Calculated properties

Calculations on the reaction Ru(dmbd)(CO)3* → Ru(dmbd)(CO)2* + CO* on Ru(0001) precovered with 7.5 NH per nm² (1.59 nm² cell, dmbd: 2,3-dimethylbutadiene) with harmonic transition-state theory on RPBE//rev-vdW-DF2 (remark: may be too fast, as any rise to the separated fragments isn't counted) yield a log10 of the reactive uptake coefficient at 300 °C, excluding site blocking by the layer of -14.0.
With r2SCAN meta-GGA, we obtain for an O atom (bonded to 1 In, 1 Ga and 2 Zn; 2.88 Å from the defect) at an O vacancy holding one H (charge -1; as H on metal; the missing O was bonded to 2 In and 1 Ga; nearest metals In at 1.4 Å, In at 2.1 Å, Ga at 2.7 Å, Ga at 3.2 Å and Zn at 3.2 Å) in low-density amorphous structure of InGaZnO4 at 5.53 grams per cubic centimetre (remark: such values missed their lab check; a learned potential made the glass; it may ionize in a larger cell; metals trap two of the electrons, and in HSE06 such forms are almost never as stable as charge +1) an electric quadrupole coupling constant C_Q of the O-17 nucleus of -2.12 MHz and an electric-field-gradient (EFG) asymmetry η of 0.78.
Calculations on H2S over fluorinated c-Y2O3(111) (bixbyite, 9.3 F per nm²) (coverage 0.52 per nm², reacted: split into SH (on Y) and H (on O), 1 S-H bond opened) with rev-vdW-DF2//r2SCAN+rVV10 (remark: not checked against measurements; one of several forms of this termination; other products may be lower) yield a reactive chemisorption energy, gas-phase reference (negative = exothermic) of -0.67 eV.
Calculations on CO2 on the hydroxylated (-111) facet of monoclinic-phase HfO2 bearing both terminal (2.3 nm⁻²) and bridging (2.3 nm⁻²) OH (intact molecule, surface coverage 0.76 nm^-2) with r2SCAN+rVV10 (remark: at best metastable, as a reacted form is lower in r2SCAN+rVV10) yield a Bader net charge on the adsorbed molecule or its fragments of -0.21 e and a ΔE_vac on adsorption of 0.26 eV.
Calculations on the reaction RuO4 → RuO3* + O* (with further changes of bonds, opening one of the surface's Si-N bonds) on Si3N4 (amorphous, 4.3 F and 4.3 NH per nm² of surface) (1.16 nm² surface unit cell) with r2SCAN+rVV10 (remark: an unconfirmed saddle; one patch of a glass that a learned potential made; the slab has a lower form) yield a net Bader charge of the reacting Si atom at the TS of 3.21 e, a net Bader charge of the reacting N atom at the TS of -1.77 e, a net Bader charge of the reacting Ru atom at the TS of 2.36 e and a net Bader charge of the reacting O atom at the TS of -1.05 e.
With PBEsol + Boltzmann transport, we obtain for NiSi(010) (MnP structure type) with a single Ti atom adsorbed per surface supercell (surface unit cell of area 114 Å²) (remark: the same calculation in r2SCAN missed its lab check on pure metals) a degree of diffuse electron scattering, 1 - p (0 when purely specular) of 0.766, a direction-averaged (ρ − ρ_bulk)·d per surface of a thick film of 16.65 μΩ cm nm, a resistivity increase due to surface scattering times film thickness, per surface, for thick films carrying current along [100] of 12.74 μΩ cm nm, a resistivity increase due to surface scattering times film thickness, per surface, for thick films carrying current along [001] of 20.55 μΩ cm nm, a σ_diff per defect of 42.4 Å² and a resistivity-thickness product increment from surface defects, per unit areal density (1 nm⁻²), referenced to the clean surface of 9.21 μΩ cm nm.
Calculations on polar o-HfO2 (Pca2_1) with a cation sublattice that is 12.5% W and 6.25% vacant, the vacancies compensating the W (fully relaxed Hf26W4O64 supercell, one special quasi-random structure) with r2SCAN+rVV10 yield a theoretical density of 10.013 g/cc and an effective infrared-active mode frequency of 287 cm⁻¹.
Calculations on H2 adsorbed on Mo(110) with an Cl precoverage of 5.3 nm⁻² (1.12 nm² surface supercell) with RPBE//rev-vdW-DF2 (remark: the same calculation in rev-vdW-DF2 missed its lab check on clean surfaces; it may split as it lands) yield a ΔΔE_ads vs. clean surface (positive = weaker binding) of 0.34 eV.
With DFT (PBEsol), we obtain for the band of the Si-H stretch of SiH bonded to three Si (one mode per cell) at the reacting site before the step SiH3CH3(g) → SiH2CH3* + H* (at two bonded surface atoms (bare Si and bare Si)) on otherwise H-terminated Si(110) (1.3 nm² supercell) a harmonic normal-mode frequency of 2091 cm⁻¹.
Calculations on the reaction Zr* + 4 F* + 4 HBr(g) → Zr vacancy + ZrBr4(g) + 4 HF(g) at a top Zr atom (originally bonded to 6 F) on β-ZrF4(100) (1.54 nm² cell) with HSE06-D3(BJ)//r2SCAN+rVV10 (remark: r2SCAN+rVV10 missed its lab check on which materials etch) yield an overall reaction energy, normalised to the number of atoms removed of 3.50 eV.
Calculations on a 5-atom Ta cluster on TiN(111) capped by 1 ML O occupying the N sites of the following layer with r2SCAN+rVV10 (remark: an idealized termination; this method missed its lab check; reactions weren't searched for, so a lower one may exist) yield an energy of the surface-bond-breaking configuration relative to the lowest-energy intact configuration of -4.58 eV.
Calculations on tetragonal (P42/nmc) ZrO2 with Y on 12.5% of the cation sites and compensating vacancies on 3.12% of the O sites, with the dopants filling adjacent cation planes in turn, normal to the polar phase's a axis (relaxed lattice, Zr28Y4O62 simulation cell) with HSE06 hybrid DFT (remark: not checked against measurements; the tetragonal cell is distorted, and is tetragonal only on average) yield a calculated electronic band gap (counting any defect levels) of 5.57 eV.